| compound | space group | measured | functional | result |
|---|---|---|---|---|
| Hf2Ni3Be14 | R-3m | - | r2SCAN meta-GGA | density 5.91 g/cm³; energy above competing phases 2 meV/atom; cohesive energy 4.53 eV/atom; states at Fermi level 0.34 per eV per atom |
| niobium bromide (NbBr5) | C2/m, #12 | NbBr5 (orthorhombic): density = 4.43 g/cm³ (X-ray density from lattice parameters, X-ray powder diffraction) | r2SCAN+D4 | density 4.29 g/cm³; energy above competing phases -108 meV/atom |